SOGGA predicts that substitutional Mo on the vanadium site (Mo_V) in VInF3 (Pm-3m, no. 221) (1 of 6 replaced) (remark: doubtful) has a net magnetic moment of the simulation cell (spin only) of 0.292 μ_B and a highest spin moment of any atom of 2.599 μ_B.
PBEsol+SOC gives In substituting for Sr in cubic SrTiO3 (Pm-3m) (1 in 8) a net magnetic moment of the simulation cell (spin only) of 0.999 μ_B, a highest spin moment of any atom of 0.436 μ_B and a largest single-atom μ_orb (magnitude) of 0.000 μ_B.
TASK predicts that Mn substituting for Al (6-fold site) in sillimanite (Al2SiO5) (Pnma) (1 in 8) has a net magnetic moment of the simulation cell (spin only) of 3.997 μ_B and a highest spin moment of any atom of 3.857 μ_B.
GGA-PBEsol predicts that Mn substituting for Nb in LiNbO2 (P63/mmc) (1 in 8) has a net magnetic moment of the simulation cell (spin only) of 2 μ_B and a highest spin moment of any atom of 2.905 μ_B.
r²SCAN+D3(BJ) gives neutral interstitial H (H_i) in Rb2NaAlH6 (Fm-3m, no. 225) (40-atom simulation cell) a net magnetic moment of the simulation cell (spin only) of 1 μ_B and a highest spin moment of any atom of 0.066 μ_B.
r²SCAN+rVV10 gives substitutional Pb on the Ga site (PbGa) in GaAl2B2As5 (R3m, no. 160) (1 of 4 replaced) (remark: doubtful: the moment doesn't fit the electron count, so bands are partly filled on this k-mesh) a net magnetic moment of the simulation cell (spin only) of 0.556 μ_B and a highest spin moment of any atom of 0.108 μ_B.
LDA gives substitutional S on the I site (SI) in copper monoiodide (P-3m1, no. 164) (1 of 18 replaced) (remark: doubtful: the moment doesn't fit the electron count, so bands are partly filled on this k-mesh) a net magnetic moment of the simulation cell (spin only) of 0.813 μ_B and a highest spin moment of any atom of 0.148 μ_B.
r²SCAN+D4 gives a neutral Al-site vacancy (VAl) in ordered Ga0.75Al0.25P (P-1, no. 2) (32-atom simulation cell) (remark: doubtful: the moment doesn't fit the electron count, so bands are partly filled on this k-mesh) a net magnetic moment of the simulation cell (spin only) of 0.571 μ_B and a highest spin moment of any atom of 0.090 μ_B.
GGA-PBEsol predicts that substitutional S on the I site (SI) in matlockite-type BaFI (doped with 12.5% sulfur) has a net magnetic moment of the simulation cell (spin only) of 1 μ_B and a highest spin moment of any atom of 0.423 μ_B.
rVV10 predicts that a neutral Sb antisite on the S site (SbS) in antimony sulfide bromide (C2/m, no. 12) (36-atom simulation cell) has a net magnetic moment of the simulation cell (spin only) of 1 μ_B and a highest spin moment of any atom of 0.206 μ_B.
r²SCAN predicts that substitutional Li on the Hg site (LiHg) in HgZn3S3Te (Cm, no. 8) (1 of 4 replaced) (remark: doubtful) has a net magnetic moment of the simulation cell (spin only) of 0.333 μ_B and a highest spin moment of any atom of 0.101 μ_B.
r²SCAN gives substitutional S on the Br site (SBr) (5-fold site) in K2NiBr5 (I4mm, no. 107) (1 of 20 replaced) a net magnetic moment of the simulation cell (spin only) of 3 μ_B and a highest spin moment of any atom of 0.925 μ_B.
GGA-PBEsol gives P substituting for O (5-fold site) in MgV2O6 (C2/m) (1 in 36) a net magnetic moment of the simulation cell (spin only) of 1 μ_B and a highest spin moment of any atom of 0.542 μ_B.
r²SCAN gives a neutral Sr-site vacancy (VSr) in Li2SrAsH (Cmcm, no. 63) (40-atom simulation cell) (remark: doubtful: the moment doesn't fit the electron count, so bands are partly filled on this k-mesh) a net magnetic moment of the simulation cell (spin only) of 0.670 μ_B and a highest spin moment of any atom of 0.067 μ_B.
AM05 predicts that a substitutional Ge dopant (GeFe) in fcc elemental iron (1 of 27 replaced) (remark: doubtful) has a net magnetic moment of the simulation cell (spin only) of 65.96 μ_B.
HISS predicts that substitutional P on the S site (P_S) (next to 1 Hf and 2 V) in a sheet of Hf2VS4Te2 (1 of 12 replaced) has a net magnetic moment of the simulation cell (spin only) of 4.596 μ_B and a highest spin moment of any atom of 1.808 μ_B.
r²SCAN+rVV10 gives a neutral Sc-site vacancy (VSc) in perovskite scandium chromite (40-atom simulation cell) (remark: not the ground state) a net magnetic moment of the simulation cell (spin only) of 21 μ_B and a highest spin moment of any atom of 2.309 μ_B.
PBEsol+SOC predicts that substitutional Cr on the Ni site (CrNi) in hexagonal perovskite barium nickel trioxide (1 of 6 replaced) has a net magnetic moment of the simulation cell (spin only) of 2 μ_B, a highest spin moment of any atom of 1.507 μ_B and a largest single-atom μ_orb (magnitude) of 0.012 μ_B.
r²SCAN+rVV10 gives substitutional Fe on the vanadium site (Fe_V) in shcherbinaite (divanadium pentoxide) (1 of 8 replaced) a net magnetic moment of the simulation cell (spin only) of 3 μ_B and a highest spin moment of any atom of 1.930 μ_B.
r²SCAN predicts that a neutral O-site vacancy (VO) (site 2 of 3) in perovskite CrMn2SbO6 (40-atom simulation cell) (remark: not the ground state) has a net magnetic moment of the simulation cell (spin only) of 52 μ_B and a highest spin moment of any atom of 4.350 μ_B.
r²SCAN gives substitutional Cl on the Br site (ClBr) in a sheet of Cu2MoBr6 (1 of 24 replaced) a net magnetic moment of the simulation cell (spin only) of 8 μ_B and a highest spin moment of any atom of 2.075 μ_B.
AM05 predicts that a neutral As-site vacancy (VAs) (site 2 of 3) in Ga2Al4As3Sb3 (Pm, no. 6) (24-atom simulation cell) (remark: doubtful) has a net magnetic moment of the simulation cell (spin only) of 0.126 μ_B and a highest spin moment of any atom of 0.008 μ_B.
GGA-PBEsol gives Mg5CrSi6O18 (P-1, no. 2) (intermediate defect pair) a net magnetic moment of the simulation cell (spin only) of 8 μ_B and a highest spin moment of any atom of 3.195 μ_B.
r²SCAN+D3(BJ)-ATM gives S substituting for Br in Ba2AuO2Br (R-3m) (1 in 4) a net magnetic moment of the simulation cell (spin only) of 0.997 μ_B and a highest spin moment of any atom of 0.190 μ_B.